reaction N2H4* → 2 NH2* on Mo(110) precovered with 1.1 PhMe per nm², simulation cell of 1.75 nm² in the surface plane
functional: optB88-vdW//rev-vdW-DF2
remark: the same calculation in rev-vdW-DF2 missed its lab check on clean surfaces' barriers; the clean surface's cell may differ in width
transition-state destabilization relative to the clean surface, both energies referenced to the gas (positive = less stable): 0.19 eV

sphalerite-structure AlN:(Ga,Lu) with 16.7 at.% Ga and 16.7 at.% Lu relative to all cations, stress-free, Al32Ga8Lu8N48 SQS supercell, one configuration
functional: DFT (LDA)
remark: the same calculation in HSE06 missed its lab check
theoretical bandgap energy (counting any defect levels): 2.97 eV

third intermediate in the aqueous cleavage of the Si-Si bond of Si(SiH3)F2-SiH3 (a cluster model of silicon) by HF2⁻, 4 further explicit waters, etchant at 1 mol/L, associative path; at this point: with the bond broken and a new group on the center
functional: ωB97M-V/SMD//B3LYP-D4
IAO charge on the central Si atom: 1.68 e
IAO charge on the leaving Si: -0.27 e

aqueous hydrolysis of the silicon–nitrogen bond by H2O in silicon nitride modeled as the Si(NH2)3-NH2 cluster, 4 additional explicit water molecules, pure water, associative pathway, not the lowest one found
functional: ωB97M-V/C-PCM//B3LYP-D4
remark: this method missed its lab check; ωB97M-V's Si-N barriers are far below those from measured etch rates
largest free energy barrier at 25 °C measured from the reactants or any preceding minimum: 86.4 kJ/mol

Zn substituting for Al at the coincidence interface of Al-terminated θ-CuAl2(001) with two sheets of graphene, substitution on the most open Al site at one solute atom per 1.08 nm², 3:20 surface-cell supercell, twisted 15°, graphene strained by 3.5% and -0.4%
functional: r2SCAN+rVV10
remark: not checked against measurements; an idealized interface, with no sites tried inside the graphene
energy of the segregated solute minus that of the solute on a substitutional site in bulk CuAl2: -0.19 eV

pristine Si(001)(2×1), reaction AlCl3(g) → AlCl2* + Cl* (dissociative adsorption; the two halves go to the two atoms of one dimer) at whichever two nearby dimer atoms give the lowest path (bare Si and bare Si), periodic cell with a 2.36 nm² cross section
functional: r2SCAN+rVV10
remark: the saddle may be that of another motion
change in outward dipole moment per cell from the initial surface to the transition state: -0.24 e Å
net charge on the reacting Al atom from Hirshfeld population analysis of the transition state: 0.38 e
net charge on the reacting Cl atom from Hirshfeld population analysis of the transition state: -0.11 e

cubic Co (Fm-3m, #225), pair of substitutional titanium (replacing cobalt) and interstitial nitrogen atoms, 108-site supercell, pair separation 3.92 Å, 1 common host neighbor, N coordinated by 6 Co
functional: DFT (r2SCAN)
remark: not checked against measurements; r2SCAN overstates cobalt's moment
binding energy Eb (positive values indicate an attractive interaction): 0.020 eV

cubic NiSi2 (Fm-3m, #225), Hf diffusion via vacancies, on the Ni sublattice, in a pair with one Ni vacancy
functional: DFT (r2SCAN)
remark: this method missed its lab check
activation energy of diffusion at a fixed vacancy concentration: 1.79 eV

theta-Al2O3, Hf interstitial migration, path: the lowest for long-range travel along one line, charge +2
functional: DFT (r2SCAN)
remark: depends on the cell's size; a rival form or path lies close; not checked against measurements
migration volume (positive if pressure raises the barrier): -6.5 Å3
∂Em/∂ε_biax in the (001) plane, tensile strain positive: -44 meV/%
strain derivative of the migration barrier for uniaxial stress along [100] (tensile strain positive): -106 meV/%

CCCHCC adsorbed on Al/Co-terminated CoAl(110) precovered with 14.3 Al per nm², 0.91 nm² cell
functional: rev-vdW-DF2
remark: this method missed its lab check on clean surfaces; the surface itself rearranges
formation energy ΔEf with respect to gaseous CH4 and H2: 7.99 eV
E_ads − E_ads(clean surface), positive if weaker: 1.06 eV

bare (100) face of TiN, Ti atom (bonded to 4 F, and to N of the surface) of intact adsorbed TiF4, surface coverage 0.86 nm⁻²
functional: RPBE ΔSCF on r2SCAN+rVV10 geometries
remark: not checked against measurements; less sure for a transition metal in a compound
work-function-corrected Ti 2p3/2 binding energy shift vs. Ti with 4 bonded F neighbours in TiF4 vapour (Φ of the adsorbate-free surface added): -8.88 eV

(001)-oriented polar orthorhombic HfO2 (space group Pca2_1) between short-circuited nitrogen-terminated HfN(111) electrodes, thickness: 8 cation planes, electrodes: HfN (B1) strained to the film, model: abrupt single-domain, P reference: cubic fluorite
functional: r2SCAN+rVV10
remark: the same calculation in HSE06 missed its lab check; the electrode is strained by up to 5.8%; an electrode reconstructed
electron barrier height for polarization directed away from the interface: 2.31 eV
conduction-band offset from the electrode Fermi level (P toward the interface): 2.60 eV
hole barrier Φh at the interface with negative bound polarization charge: 2.72 eV
Φp (P pointing toward the interface): 2.44 eV

monoclinic HfO2 (P21/c), interstitial H next to interstitial O, net spin 1 μB at charge -2 and 0 μB at charge -3, in a metastable form at charge -3
functional: hybrid DFT (HSE06)
remark: one charge is never the lowest (negative U); the pair isn't bound at some charges; one vibration describes it poorly; such barriers missed their lab check, and real ones can be far lower
classical electron-capture energy barrier from the crossing of the configuration-coordinate curves, initial charge -2: 1.15 eV

NO on the wurtzite ZnO (10-10) surface, bare, associative (non-dissociative) adsorption at 0.75 nm⁻²
functional: r2SCAN+rVV10
remark: not checked against measurements
energy of adsorption, negative when adsorption is favorable: -0.60 eV

amorphous In-Ga mixed oxide with a molar In-to-Ga ratio of 3:1, O atom (bonded to 2 In and 2 Ga; 2.56 Å from the defect) at an O vacancy holding one H (charge -1; as H on metal; the missing O was bonded to 3 In and 1 Ga; nearest metals In at 1.9 Å, In at 2.0 Å, Ga at 2.1 Å, In at 2.7 Å and Ga at 3.7 Å)
functional: HSE06 on r2SCAN geometries
remark: such values missed their lab check; a learned potential made the glass; it may ionize in a larger cell; metals trap two of the electrons, and in HSE06 such forms are almost never as stable as charge +1
¹⁷O quadrupole coupling C_Q (eQV_zz/h): 2.03 MHz

alpha-quartz SiO2 (P3221, #154), (C_{Si}–V_{O}) defect complex, spin-polarized, total moment 1 μB at charge state -1 and 0 μB at charge state -2
functional: DD-r2SCAN
remark: it has rearranged away from the named sites; such values missed their lab check
vertical photoionization energy for electron emission from charge state -2: 2.52 eV
vertical emission energy for radiative hole capture at charge state -2: 8.06 eV

gas-phase formation of Si(CH3)3(OCH2CH3) and CH4 from Si(CH3)4 and CH3CH2OH by protonolysis
functional: transition-state theory with Eckart tunneling on ωB97M-V//ωB97X-D3(BJ)
remark: this method missed its lab check on rates
log₁₀ of the second-order rate constant (cm³ molecule⁻¹ s⁻¹) in the infinite-pressure limit at 100 °C: -40.1
log₁₀ of the second-order rate constant (cm³ molecule⁻¹ s⁻¹) in the infinite-pressure limit at 200 °C: -34.7
log₁₀ of the second-order rate constant (cm³ molecule⁻¹ s⁻¹) in the infinite-pressure limit at 300 °C: -31.1
log₁₀ of the second-order rate constant (cm³ molecule⁻¹ s⁻¹) in the infinite-pressure limit at 400 °C: -28.6

the reaction RhCl2* → RhCl* + Cl* on Rh(100)
functional: harmonic transition-state theory on rev-vdW-DF2
remark: this method missed its lab check on barriers
log10 kf(200 °C) in s⁻¹: 11.0
log10 kf(300 °C) in s⁻¹: 11.3
log10 kf(400 °C) in s⁻¹: 11.6
300 °C reverse rate constant per site at unit coverages, log10(k/s⁻¹): 8.8

hexagonal ZrB2 (P6/mmm, #191), Ga diffusion via vacancies, at a Zr lattice site with a paired Zr vacancy, rich limits bounded by the pure elements or by spontaneously forming vacancies, no competing compounds included
functional: optB86b-vdW on r2SCAN geometries
remark: the same calculation in r2SCAN missed its lab check; may not be converged with the cell's size; diffusion in real samples may be far faster
Q with thermal equilibrium vacancies (Zr-rich limit): 9.68 eV
Q with thermal equilibrium vacancies (B-rich limit): 6.53 eV

amorphous Ga-Zn mixed oxide with a molar Ga-to-Zn ratio of 5:1, Ga atom (bonded to 5 O; 3.87 Å from the defect) at an O vacancy holding two H (charge +2; as one H on metal and a hydroxyl; the missing O was bonded to 3 Ga; nearest metals Ga at 1.8 Å, Ga at 2.0 Å, Ga at 2.2 Å, Ga at 3.1 Å and Zn at 3.6 Å)
functional: DFT (r2SCAN)
remark: not checked against measurements; a learned potential made the glass; without the cell's charged background, about 0.2 eV higher per unit of positive charge; with the core hole its sign may differ
initial-state chemical shift of the Ga 1s binding energy from its mean in the defect-free film: 0.09 eV
defect-induced initial-state shift in the Ga 1s binding energy of the same atom: -0.07 eV

MgZnO2 in space group Pmc2₁ doped to 2.6×10²¹ cm⁻³ with Mo on the Zn sublattice (12.5% of sites), ordered alloy host, neutral dopants in a periodic supercell, lattice fixed at undoped r2SCAN values, Cs site, without spin-orbit coupling
functional: HSE06 on r2SCAN geometries
remark: not checked against measurements; the host is distorted throughout the cell; another form is close in energy, and other methods may prefer it; one dopant per cell can't show mixed charge states
number of mobile carriers per dopant in the bands of the host: 0.00

the gas-phase silylation VOCl3 + SiHCl3 → VO(SiCl3)Cl2 + HCl
functional: PW6B95-D3(BJ)//ωB97X-D3(BJ)
remark: not checked against measurements; a species has a lower, rearranged form
enthalpy of reaction at 298 K: 101.6 kJ/mol

clean gold (111) surface, ordered monolayer of the phosphonic acid C10H6F17O3P (R-PO(OH)2 → RPO3* + H2, R = 1H,1H,2H,2H-perfluorodecyl)
functional: optB88-vdW on rev-vdW-DF2 geometries
remark: this kind of calculation missed its lab check; without the herringbone reconstruction
energetically most favorable coverage on a per-molecule basis (out of 2.29, 2.75 and 3.43): 3.43 molecules/nm²

amorphous In-Ga mixed oxide with a molar In-to-Ga ratio of 2:1, O atom (bonded to 3 In and 1 Ga; 3.94 Å from the defect) at an O vacancy holding one H (charge -1; as H on metal; the missing O was bonded to 2 In and 1 Ga; nearest metals Ga at 1.6 Å, In at 1.9 Å, In at 2.4 Å, In at 3.1 Å and Ga at 3.1 Å)
functional: HSE06 on r2SCAN geometries
remark: such values missed their lab check; a learned potential made the glass; metals trap two of the electrons, and in HSE06 such forms are almost never as stable as charge +1; the sign means little, as η is near 1
¹⁷O quadrupole coupling C_Q (eQV_zz/h): -1.84 MHz

monoclinic ZrO2 (P21/c), interstitial C, net spin 1 μB at charge +1 and 0 μB at charge 0
functional: HISS
remark: one charge is never the lowest (negative U); such values missed their lab check
E(q = +1, Req of q = 0) − E(q = +1, Req of q = +1): 1.49 eV
electron–phonon coupling strength (Huang–Rhys factor) in charge state +1, from the geometry of charge state 0: 30
effective vibrational quantum ħΩ at charge +1 along the generalized coordinate Q between charge states +1 and 0: 45 meV
E(q = 0, Req of q = +1) − E(q = 0, Req of q = 0): 1.51 eV
electron–phonon coupling strength (Huang–Rhys factor) in charge state 0, from the geometry of charge state +1: 25
effective vibrational quantum ħΩ at charge 0 along the generalized coordinate Q between charge states +1 and 0: 57 meV

HI on the Si-terminated (10-12) surface of NbSi2 precovered with 5.2 I/nm², simulation cell of 1.53 nm² in the surface plane
functional: rev-vdW-DF2
remark: this method missed its lab check on clean surfaces
Ead (negative = bound): -0.55 eV
E_ads − E_ads(clean surface), positive if weaker: -0.17 eV

amorphous multicomponent oxide with In, Ga and Zn cations in a mole ratio of 1:4:1, Zn atom (bonded to 4 O; 2.44 Å from the defect) at interstitial H (charge +1; as a hydroxyl; nearest metals Ga at 2.4 Å, Ga at 2.4 Å, Zn at 2.4 Å, Ga at 2.8 Å and Zn at 3.1 Å)
functional: LAK on r2SCAN geometries
remark: such values missed their lab check; a learned potential made the glass
C_Q(⁶⁷Zn): -35.1 MHz

unsupported 6-cation-layer Hf0.5Zr0.5O2 (100) slab cleaved from the centrosymmetric orthorhombic Pbcn phase, indices defined for lattice constants 4.9, 5.7, 5.2 Å, hafnium and zirconium occupying alternate planes, double-sided adsorption with 2 H2O per side in a 30 Å² cell
functional: one-shot HSE06 on r2SCAN+rVV10 orbitals and geometries
remark: the same calculation in r2SCAN+rVV10 missed its lab check; the bare film is only metastable
average adsorption energy E_ads per H2O molecule, referenced to the clean slab (negative if favourable): -1.738 eV

HCl-dosed β-Si3N4(0001) (2.7 nm⁻² HCl on 6.0 nm⁻² NH2 and 6.0 nm⁻² NH), one impact of a neutral 25 eV Ar atom, normally incident, aim offset 0.1 Å from the highest Si atom, line passing H (4.3 Å above the top) at 1.66 Å and N (3.3 Å above the top) at 1.73 Å, slab 0 K, depth origin at the host's highest atom, increasing downward, negative above
functional: r2SCAN molecular dynamics
remark: the total energy wasn't well conserved; one trajectory, not a mean
kinetic energy of the substrate at t = 335.2 fs: 6.08 eV
kinetic energy of the substrate at t = 376 fs: 6.24 eV

initially unpassivated, dimerized germanium (100) in the buckled p(2×2) structure, after adsorbing 1.6 sulfur atoms per nm², removal of one surface atom as GeS(g), lateral cell area of 1.28 nm²
functional: HSE06//r2SCAN+rVV10
remark: not checked against measurements; a rebuilt layer, which a real surface needn't reach; an upper bound
ΔE_removal at the most favorable site found, with any ligands drawn from the surface: 1.62 eV

the gas-phase ligand exchange TiH3I + SiH4 → TiH4 + SiH3I
functional: ωB97X-D3(BJ)
S(products) − S(reactants) at 298 K and 1 bar: -2.4 J/(mol K)
ΔZPVE from reactants to products: -3.9 kJ/mol

Al0.25Ga0.75N grown pseudomorphically on GaN(0001), N atom (bonded to 1 Al at 1.90 Å and 3 Ga at 1.95 to 1.96 Å; 3.2 Å from the defect's centre; 1.0 Å into the Al0.25Ga0.75N from the interface at the Ga face (0001) of GaN) at an N vacancy (charge 0; spin moment 1 μB; 1.0 Å into the Al0.25Ga0.75N from the interface at the Ga face (0001) of GaN) in a stack
functional: PBEsol ΔSCF on HSE06 geometries
remark: atoms' shifts narrowly missed their lab check; one small model of the interface; the alloy is an ordered stand-in
initial-state contribution to the N 1s core-level shift relative to the same atom without the defect: 0.01 eV
ΔEB^final(N 1s), screening term only, vs. the same atom without the defect: -0.16 eV